Calculated properties

## HfNb2N3 (space group I4/mmm)
DFT (LDA) results
electronic DOS in a window of about ±0.2 eV centered on the Fermi energy: 0.417 states/eV per atom